Calculated properties

## orthorhombic SnAgCu in Pnma
r²SCAN results
formation energy: 0.06 eV/atom

## rhombohedral PtSrBr₆ in R3̄m
r²SCAN+rVV10 results
formation energy: -1.06 eV/atom